Computed values

When GaAlIn2Ni12 (#139) (biaxially strained by -2.4% in the (001) plane) is calculated with PBEsol+DMFT, the calculated bandgap energy is 0.00 eV.

We ran r2SCANh on SnF3Br (Pmmn) and found that its calculated bandgap energy is 3.39 eV.

When Ga4TeSe3 (#8) is calculated with B1WC, the calculated bandgap energy is 1.65 eV.

We ran r2SCAN on Ga7N2P2As3 (#160) (sheared by +2.4% between the [0001] and [1-100] axes) and found that its calculated bandgap energy is 0.00 eV.